Simulation summary

Crystal	Functional	Interfacial energy σ [J/m²]
PdPb2 in contact with 3C-SiC (100)	r²SCAN	1.05
Nb3Ir in contact with diamond (110)	r²SCAN	3.77
VNi3 on ZnSe(001)	r²SCAN	1.34
WB2 in contact with 4H-SiC (0001)	r²SCAN	1.28
TaPd3 in contact with GaN (0001)	r²SCAN	1.74
Ir2Si in contact with Si (100), with segregated Pt	r²SCAN	-0.15
Ag3Sb on β-Ga2O3(100)	r²SCAN	0.93
Er3Si5 in contact with Si (100), with segregated Zn	r²SCAN	0.81
Pb on InGaAs2(110)	r²SCAN	0.51
NbNi3 in contact with 4H-SiC (000-1)	r²SCAN	1.61
V2B3 in contact with O-terminated diamond (111)	r²SCAN	-3.69
VB2 in contact with Si (100)	r²SCAN	1.77